First-principles data

TiO2 (space group I41/amd, no. 141), anatase, shear system (010)[100], all other stress components zero by DFT (r2SCAN) (remark: past the first instability in r2SCAN) => lowest phonon frequency at 17.5% shear strain (small-supercell wavevectors, translational modes excluded, negative if imaginary) -0.59 THz, lowest phonon frequency at 21% shear strain (small-supercell wavevectors, translational modes excluded, negative if imaginary) -2.52 THz, lowest phonon frequency at 35% shear strain (small-supercell wavevectors, translational modes excluded, negative if imaginary) -5.49 THz
Ge (space group P63/mmc, no. 194), hexagonal-diamond structure, in tension along [10-10], other stresses relaxed by DFT (r2SCAN) => min. phonon freq. (17.5% tensile strain, small-supercell q-points, excl. Γ acoustic modes, imaginary if < 0) 1.48 THz
RuSi (space group Pm-3m, no. 221), uniaxial deformation normal to the (110) planes, Poisson effect suppressed by DFT (r2SCAN) => min. phonon freq. (6% tensile strain, small-supercell q-points, excl. Γ acoustic modes, imaginary if < 0) 2.40 THz
TaAl3 (space group I4/mmm), D022 structure, in shear on (110) along [1-10], other stresses relaxed by DFT (r2SCAN) => lowest phonon frequency at 10.5% shear strain (small-supercell wavevectors, translational modes excluded, negative if imaginary) 2.66 THz, lowest phonon frequency at 14% shear strain (small-supercell wavevectors, translational modes excluded, negative if imaginary) 1.92 THz